DFT results

According to r2SCAN meta-GGA, an additional Cl atom in a-Mo2C (in one cell, at the highest saddle of the easiest endless path, with nearby atoms Mo 2.34, Mo 2.39, Mo 2.39, Mo 2.53, C 2.64, Mo 2.87 Å away) (remark: a learned potential made the glass; no mode is imaginary here, as the unstable one also moves the host) has a lowest of the three Cl vibrational frequencies with host atoms fixed of 257 cm⁻¹, a Cl vibrational frequency (host atoms fixed, middle of three modes) of 262 cm⁻¹ and a vibration frequency of the stiffest of the three chlorine modes in a static host of 351 cm⁻¹.
At the rev-vdW-DF2 level, interstitial chlorine just below the tungsten (110) surface (1.8 Cl atoms/nm², lowest-energy site 2.15–4.3 Å below the surface) (remark: metastable, as a structure with a displaced host atom lies over 1 eV lower) shows a lowest of the three vibrational frequencies of Cl (host atoms fixed) of 271 cm⁻¹, a middle of the three vibrational frequencies of Cl (host atoms fixed) of 460 cm⁻¹ and a highest of three vibrational eigenfrequencies with only the Cl atom free to move of 507 cm⁻¹.
According to rev-vdW-DF2, Si-terminated PtSi(011) with subsurface interstitial Cl (axis order b < a < c, 1.3 nm⁻² of Cl, most stable site (depth 2.37–4.73 Å)) (remark: metastable, as a structure with a displaced host atom lies lower) has a lowest of the three vibrational frequencies of Cl (host atoms fixed) of 245 cm⁻¹, a middle of the three vibrational frequencies of Cl (host atoms fixed) of 296 cm⁻¹ and a highest of three vibrational eigenfrequencies with only the Cl atom free to move of 325 cm⁻¹.
According to r2SCAN meta-GGA, an additional Cl atom in a-Ta75Si25 (in one cell, at the highest saddle of the easiest endless path, with nearby atoms Ta 2.33, Ta 2.34, Ta 2.40, Ta 2.41, Ta 2.95 Å away) (remark: a learned potential made the glass; no mode is imaginary here, as the unstable one also moves the host) has a lowest of the three Cl vibrational frequencies with host atoms fixed of 224 cm⁻¹, a Cl vibrational frequency (host atoms fixed, middle of three modes) of 337 cm⁻¹ and a vibration frequency of the stiffest of the three chlorine modes in a static host of 432 cm⁻¹.
At the rev-vdW-DF2 level, the transition state for diffusion of Cl into the Si/Ti-terminated C54-TiSi2(131) surface (axes a < b < c, 1.4 Cl atoms/nm², between its most stable site on the surface and that 2.15 to 4.3 Å deep) (remark: rough, as the saddle is mainly a motion of other atoms; the saddle leads to a state with a displaced host atom) shows a Cl local-mode frequency, lower of two normal to the migration path, host frozen of 190 cm⁻¹ and a higher of the two Cl vibrational frequencies perpendicular to the path (host atoms fixed) of 366 cm⁻¹.